compound, system, method, remark, initial-state energy relative to the isolated neutral passivated site and gas-phase H2O [eV]
dangling bond of N3≡Ga• type near the Al0.25Ga0.75N(0001)/Al2O3 interface, "0.9 Å into the Al0.25Ga0.75N from interface 1, the Ga face, (0001), of Al0.25Ga0.75N against Al2O3, total charge 0, reaction: among the atoms of Ga-F + H2O, a step that breaks Ga-F, O-Al, Al-F and O-H and forms O-H, Al-O and Al-F", DFT-HSE06, one path at one site in one model; the reactants have a lower arrangement; not checked against measurements, 0.70